DFT results

Q: What does HSE06 give for a regular O atom (as a self-trapping site) near the interface of amorphous HfO2 on amorphous SiO2 (4.6 Å into the amorphous HfO2 from interface 2, at a site bonded to 2 Hf) (remark: one site in one model; the glass itself may hold the carrier; the defect moves or rebonds away from this site; not converged with the cell's size; this method missed its lab check; includes rebonding)?
A: The mass-weighted displacement ΔQ between the charge states (+3/0) is 21.6 amu^½ Å.

Task: estimate the LAK on r2SCAN geometries result for In2O3:Mo (Ia-3, [Mo] = 4.8×10²⁰ cm⁻³, 1.56% of In sites) (periodic array of neutral dopants, site beside 6 O, at the undoped r2SCAN lattice, site symmetry -3, no spin-orbit coupling) (remark: not checked against measurements; another form is close in energy, and other methods may prefer it; dopant states pin the Fermi level, so the carrier count is an estimate).
Answer: magnetic moment per dopant 2.77 μB, magnetic moment on Mo 2.32 μB and magnetic moment on Mo's neighbors 0.05 μB

Task: estimate the rev-vdW-DF2//r2SCAN+rVV10 result for the reaction Ge-O-H* + Ti(OMe)4 → Ge-O-Ti(OMe)3* + MeOH (next cycle's ligand exchange; following O-H* + GeCl4 → O-GeCl3* + HCl and then O-GeCl3* + H2O → O-GeCl2(OH)* + HCl and then O-GeCl2(OH)* + H2O → O-GeCl(OH)2* + HCl and then O-GeCl(OH)2* + H2O → O-Ge(OH)3* + HCl; the grafted Ge is bonded to one O of the surface) on α-cristobalite SiO2(101) with 4.9 single silanols per nm² (1.63 nm² cell) (remark: not checked against measurements).
Answer: adsorption energy before reaction (negative if bound) -1.32 eV, reaction energy (from the separated reactants to the separated products) -0.63 eV, reaction energy (from the separated reactants to the separated products, at the best site found) -0.74 eV, reaction energy (from the separated reactants to the adsorbed products, before desorption) -1.27 eV and desorption energy of the gaseous product 0.63 eV

Q: What does HSE06 give for the (Si(Hf) + N(O)) complex in polar orthorhombic hafnium dioxide [Pca2_1, no. 29] (charge 0, spin 1/2, on the O site with 3 Hf at a mean 2.10 Å, about C1 symmetry, nucleus: O with 3 Hf at 2.01 to 2.16 Å, 2.88 Å from the atom with the most spin) (remark: this charge is never the stable one; the electron may be partly the host's own)?
A: The net p spin on the atom (in its PAW sphere) is 0.013 electrons.

Q: What does r2SCAN+rVV10 give for the removal of one surface atom as MoBr2(g) on bare Mo(211) following bromine adsorption, 16.5 × 10¹⁴ cm⁻² Br added (0.97 nm² cell) (remark: not checked against measurements; a rebuilt layer, which a real surface needn't reach; an upper bound)?
A: The removal energy (at the easiest site found, with any ligands taken from the surface) is 3.80 eV.

Q: What does r2SCAN+rVV10 give for Pca2₁ Hf0.5Zr0.5O2 with Al on 12.5% and Mo on 6.25% of the cation sites (stress-free, one quasi-random Hf13Zr13Al4Mo2O64 cell, uniform polarization reversal with the polar and spacer layers swapping roles)?
A: The mean travel of the anions relative to the cations is 0.378 Å and the effective charge of an anion over its travel is -1.94 e.

Task: estimate the DD-r2SCAN result for Mg(Ge) in alpha-quartz germanium oxide (net spin 1 μB at charge -1 and 0 μB at charge -2).
Answer: mass-weighted displacement ΔQ between the charge states (-1/-2) 3.19 amu^½ Å and largest displacement of an atom between the charge states (-1/-2) 0.25 Å

Q: What does harmonic transition-state theory on RPBE//rev-vdW-DF2 give for the reaction CH2C(O)CCHCHC* + O* → CHC(O)CCHCHC* + OH* on Pt(111)?
A: The log10 of the forward rate constant in s⁻¹ (200 °C, per site at unit coverages) is 2.6, the log10 of the forward rate constant in s⁻¹ (300 °C, per site at unit coverages) is 4.4, the log10 of the forward rate constant in s⁻¹ (400 °C, per site at unit coverages) is 5.7 and the log10 of the backward rate constant in s⁻¹ (300 °C, per site at unit coverages) is 2.4.